Task: estimate the r2SCAN+rVV10 result for a free-standing ZrO2 slab (parent phase: polar orthorhombic Pca21, orientation: (101), cation layers: 12) (polar axis c, 1×2 cell, with 1 × (O²⁻ added on the positive face and O²⁻ taken off on the negative face) per 74 Å² cell) (remark: the same calculation in HSE06 missed its lab check; the k-mesh can miss a band edge).
Answer: IE from the bulk valence band edge (P⁺ face) 6.91 eV and E_vac − E_VBM(bulk) at the negative polar surface 6.32 eV

Q: What does DFT (r2SCAN) give for an O atom (bonded to 2 Ga and 1 Zn; 2.56 Å from the defect) at an O vacancy (charge +2; the missing O was bonded to 3 Ga; nearest metals Ga at 2.4 Å, Ga at 2.5 Å, Ga at 2.6 Å, Ga at 2.8 Å and Zn at 3.0 Å) in a-Ga-Zn-O (cation ratio Ga:Zn = 2:1) (remark: such values missed their lab check; a learned potential made the glass; includes a lasting rearrangement of the glass)?
A: The ¹⁷O C_Q is 5.29 MHz and the electric-field-gradient (EFG) asymmetry η is 0.32.

Task: estimate the PBEsol ΔSCF on r2SCAN+rVV10 geometries result for an O atom (in C6H15O3Si; bonded to C and Si, and to W of the surface; one of 2 alike) of reacted Si(OEt)4 (split into C6H15O3Si (on W) and C2H5O (on W)) on bare W(110) surface (coverage 0.88 per nm²) (remark: not checked against measurements; other products may be lower).
Answer: core-level O 1s binding-energy shift (relative to O bonded to C and Si in gaseous Si(OEt)4, after adding the adsorbate-free surface's work function) -0.40 eV

Q: What does DFT (r2SCAN) give for indium monophosphide [No. 216] (in shear on (111) along [-1-12], other stresses relaxed)?
A: The strain normal to the shear plane at 1.4% shear strain is 0.0 %, the strain normal to the shear plane at 3.5% shear strain is 0.0 %, the strain normal to the shear plane at 7% shear strain is 0.1 %, the strain normal to the shear plane at 10.5% shear strain is 0.2 %, the strain normal to the shear plane at 14% shear strain is 0.4 % and the strain normal to the shear plane at 17.5% shear strain is 0.7 %.

Q: What does B3LYP-D4/C-PCM give for the second transition state in the aqueous cleavage of the Ge-O bond of Ge(OGeH3)(OH)2-OGeH3 (a cluster model of GeO2) by HF (3 further explicit waters, etchant at 1 mol/L, associative path; at this point: H transfer)?
A: The germanium–oxygen separation along the bond to the leaving group is 1.915 Å and the absolute value of the imaginary frequency is 439 cm^-1.

Task: estimate the rev-vdW-DF2 result for Ru(10-11) with adsorbed CHCHCHCCH.
Answer: d_min(C–Ru), adsorbate C to surface Ru 2.05 Å, max. C-H bond length (adsorbate) 1.15 Å and longest C–C bond in the adsorbed species 1.46 Å

Q: What does r2SCAN+rVV10 + harmonic transition-state theory on rescaled rev-vdW-DF2 geometries and vibrations give for migration of atomic nitrogen out toward the stepped (321) face of molybdenum (1.8 N atoms/nm², from its most stable site up to 2.15 Å deep to that on the surface)?
A: The log₁₀(k/s⁻¹) at 200 °C is 3.1, the log₁₀(k/s⁻¹) at 300 °C is 4.8 and the log₁₀(k/s⁻¹) at 400 °C is 6.0.

Task: estimate the RPBE result for a single Cu adatom on Cu(100) with Mo in a quarter of its top layer (remark: the same calculation in r2SCAN+rVV10 missed its lab check on metal adatoms; the added element's arrangement is assumed).
Answer: adsorption energy referenced to the isolated gas-phase atom (negative if bound) -2.718 eV

Task: estimate the r2SCAN+rVV10 result for dicobalt hexacarbonyl tert-butylacetylene adsorbed on α-cristobalite SiO2(101) with 4.9 single silanols per nm² (coverage 0.61 per nm², intact).
Answer: net Bader charge of the adsorbate 0.00 e and vacuum level shift ΔE_vac due to adsorption -0.05 eV

Task: estimate the DFT-PBEsol result for randomly located nitrogen interstitial defects (N_i) in moly disilicide [No. 139] (12.2 per 100 lattice sites) (remark: not fully relaxed).
Answer: root-mean-square displacement of atoms from their ideal lattice positions 0.26 Å, largest principal strain against the perfect crystal at equal volume (in any cell, uncertain by up to 2 points) 2.8 %, mean coordination number (CN) of an interstitial with Si atoms 2.6 and mean coordination number (CN) of an interstitial with Mo atoms 1.7

Q: What does DD-PBE0 + transition-state theory with r2SCAN prefactors give for amorphous indium gallium zinc oxide (In:Ga:Zn = 2:3:1 in atomic ratio) with interstitial hydrogen (174-atom sample no. 6) (remark: a learned potential made the glass; the activation energy is too high, to judge by measurements)?
A: The log₁₀(D / cm² s⁻¹) at 100 °C for E_F = E_CBM, including trapping at q = -1 is -26.0, the log₁₀(D / cm² s⁻¹) at 200 °C for E_F = E_CBM, including trapping at q = -1 is -21.0, the log₁₀(D / cm² s⁻¹) at 300 °C for E_F = E_CBM, including trapping at q = -1 is -17.6 and the log₁₀(D / cm² s⁻¹) at 400 °C for E_F = E_CBM, including trapping at q = -1 is -15.2.

Q: What does rev-vdW-DF2 give for loss of one H from BH2OC(CH3)(CHC(CH3)(O))* to form BHOC(CH3)(CHC(CH3)(O))* and H* on rhodium (211) (remark: this method missed its lab check)?
A: The activation energy from the adsorbed reactant is 0.28 eV and the E_TS relative to the gas-phase reactant is -2.31 eV.